Simulation summary

compound; space group; system; theory; remark; E_surf [J m-2]
cubic Tc; Fm-3m; (001) surface, d_slab = 11.6 Å; DFT (PBE); -; 2.99
trigonal PtCuSn2; P-3m1; (10-10) surface, d_slab = 3.5 Å; PET-MAD-S 1.6 (machine-learned potential); -; 0.93
orthorhombic TiPtCuAl3; Amm2; (010) surface, d_slab = 5.5 Å; DFT (PBE); -; 1.76
TiSnS4; Imma; (110) surface, 7.5 Å film; MACE-MPA-0 (machine-learned potential); -; 0.32
rhombohedral ordered PbS0.8Se0.2; R-3m; (11-20) surface, d_slab = 6.3 Å; DFT (PBEsol); -; 0.62
monoclinic Ni3Sn4; C2/m; (001) surface, d_slab = 9.9 Å; PET-OMat-S (machine-learned potential); -; 0.84
RuIr; P-3m1; (0001) surface, 8.6 Å film; DFT (PBE); doubtful: it includes the strain energy of another functional's geometry; 2.17
tetragonal LuBa2Cu3O6; P4/mmm; (101) surface, d_slab = 3.6 Å; r²SCAN+D4; doubtful: it includes the strain energy of another functional's geometry; 1.09
rhombohedral CoMn; R-3m; (10-10) surface, d_slab = 5.6 Å; PET-OMat-S (machine-learned potential); -; 2.66
tetragonal RbCuTe; P4/nmm; (100) surface, d_slab = 11.8 Å; MACE-MPA-0+D3(BJ) (machine-learned potential); -; 0.37
trigonal GaAlNP; P3m1; (11-20) surface, d_slab = 8.7 Å; optB86b-vdW; doubtful: it includes the strain energy of another functional's geometry; 0.52
TaVN2; P-6m2; (11-20) surface, 5.7 Å film; DFT (PBEsol); -; 3.25